DFT results

Mo migration by the vacancy mechanism in Ta4N3 in I4/mmm (an ordered alloy, on Ta's site, paired with a vacancy of Ta) was studied in PBEsol on r2SCAN geometries (remark: not checked against measurements), where its solute–vacancy binding enthalpy at 0 K (positive when the pair is bound) equals 0.05 eV.

Within DFT-PBEsol, Cl in fcc Cu at the Σ = 11 symmetric tilt boundary, GB plane (113), rotation axis [1-10] (one segregated atom for every 0.85 nm² of boundary) (remark: only its sign in r2SCAN was checked against measurements) is found to have a Rice-Wang change in work of separation per solute atom, solute left in its as-cleaved position (negative if embrittling) of -3.09 eV.

The reaction N-H* + Ta(NtBu)(NMe2)3 → N-Ta(NHtBu)(NMe2)3* (Ta(NtBu)(NMe2)3 = (tert-butylimido)tris(dimethylamido)tantalum) on amorphous Si3N4 with 4.3 NH2 and 4.3 NH per nm² (1.16 nm² cell) was studied in r2SCAN+rVV10 (remark: this method missed its lab check on barriers; crowded by its periodic images; its edge-sharing tetrahedra may be unusually reactive; one patch of a glass that a learned potential made; the slab has a lower form), where its E_a from the adsorbed state equals 0.70 eV.

Within rev-vdW-DF2//r2SCAN+rVV10, the ligand transfer F* + AlCl(CH3)2 → CH3* + AlFCl(CH3), which hands CH3 to a top Hf atom (originally bonded to 5 F and 3 O; already with 1 CH3 in place of as many F) on fluorinated monoclinic HfO2(-111) surface at a F coverage of 18.3 nm⁻² (cell area 1.31 nm²) (remark: r2SCAN+rVV10 missed its lab check on barriers; a higher saddle may lie on the way; a lower path may exist; a surface atom is also pulled from its site; the barrier may be largely the molecule's release from another site; the product has a lower form; the starting surface has a lower form; the surface is metastable, as it has a lower form; this method's largest rise lies between other states) is found to have a highest overall barrier between any state and a later state, with the desorption step counted of 2.09 eV.

a 5-layer stack of BN in Ab Bc Cb Ba Ac stacking (stacking sequence read from the bottom up, capital letters denote anions) was studied in DFT (LDA) (remark: not checked against measurements), where its a (constrained to the monolayer lattice constant a_ML) equals 2.489 angstrom, its ΔV (top vacuum − bottom vacuum) equals 448.8 mV and its perpendicular 2D polarization P_⊥ (positive from bottom to top) equals 3.974 pC/m.

one Ru atom on free-standing monolayer 1T-SnS2 with one S vacancy in the upper face was studied in HSE06+rVV10 on r2SCAN+rVV10 geometries (remark: the same calculation in r2SCAN+rVV10 missed its lab check), where its binding energy at the global-minimum site with respect to the free atom, positive if bound equals 6.28 eV, its saddle-point energy for passing through, measured from the free-atom limit equals -3.32 eV, its ΔE_min (ref. adatom on pristine sheet) equals -2.13 eV and its saddle-point energy for permeation through the sheet, relative to an adatom on the pristine sheet equals 0.83 eV.

Within transition-state theory on optB88-vdW//r2SCAN+rVV10, the reaction O-H* + Ru(dmpd)2 → O-Ru(dmpd)* + Hdmpd (Ru(dmpd)2 = bis(2,4-dimethylpentadienyl)ruthenium) on amorphous MoO3 with 4.1 OH per nm² (a model of molybdenum's native oxide) (1.46 nm² cell, gas at 10 Pa) (remark: r2SCAN+rVV10 missed its lab check on sticking probabilities; a structure isn't fully relaxed; an upper limit; from a constrained structure, not a true saddle; includes a surface proton's move; its electronic state is in doubt; one patch of a glass that a learned potential made; with estimated vibrations) is found to have an Arrhenius activation energy for reaction from the adsorbed state (250 °C) of 1.53 eV and a log10 of the surface reaction rate constant relative to the adsorbed state, k in s⁻¹, T = 250 °C of -2.1.

wurtzite ZnO with Y on 8.33% of the cation sites and compensating vacancies on 4.17% of the cation sites (stress-free, one quasi-random Zn42Y4O48 cell) was studied in DFT-r2SCAN (remark: not checked against measurements), where its c-axis longitudinal speed of sound under open-circuit conditions equals 5.89 km s⁻¹.

the gas-phase reaction AlH2Et → AlHEt + H was studied in ωB97M(2)//PBE0-D3(BJ) (remark: not checked against measurements), where its bond dissociation energy at 298 K (as an enthalpy) equals 356.0 kJ mol⁻¹.

Within r2SCAN+rVV10, a 4-atom Mo cluster on α-cristobalite SiO2(101) with 4.9 Si-H per nm² (lowest heaped or upright form) (remark: the heaped form may be barely stable, or a saddle) is found to have a shortest Mo-Mo distance in the cluster of 2.09 angstrom, a nearest-neighbour distance to surface H of 1.84 angstrom, a cluster net charge from Bader analysis of 0.63 e, a sum of the Hirshfeld spin moments of the cluster atoms of 0.0 Bohr magnetons and a cluster/support interaction energy with the isolated cluster kept at its adsorbed geometry (positive for attraction) of 2.04 eV.

A Zn atom (bonded to 4 O; to 3 O without the defect; 2.63 Å from the defect) at interstitial H (charge -1; as a hydroxyl; nearest metals Zn at 2.4 Å, Zn at 2.5 Å, Zn at 2.6 Å, Zn at 2.6 Å and Zn at 2.7 Å) in amorphous InZnO_x (In/Zn = 1/3) was studied in LAK on r2SCAN geometries (remark: such values missed their lab check; a learned potential made the glass; it may ionize in a larger cell; metals trap two of the electrons, and in HSE06 such forms are almost never as stable as charge +1), where its QCC C_Q for Zn-67 equals 26.7 MHz.

Within LAK on r2SCAN geometries, an O atom (neighbours Ga at 1.89 Å (which has 4 O), Ga at 1.95 Å (4 O), Ga at 2.11 Å (4 O), In at 2.38 Å (6 O); 2.81 Å from the defect) at an O vacancy (charge +1; the missing O was bonded to 2 In and 1 Ga; nearest metals Ga at 1.9 Å, In at 2.7 Å, Ga at 3.0 Å, Ga at 3.2 Å and In at 3.2 Å) in amorphous In-Ga oxide (In:Ga = 1:2) (remark: not checked against measurements; a learned potential made the glass; it may ionize in a larger cell; this form is never the stable one in HSE06) is found to have a ¹⁷O isotropic hyperfine coupling constant of -90.0 MHz, a principal ¹⁷O HFCC (smallest in magnitude) of -78.0 MHz, a ¹⁷O HFC tensor principal value of intermediate magnitude of -79.0 MHz and a ¹⁷O hyperfine coupling A_zz (largest-magnitude principal value) of -112 MHz.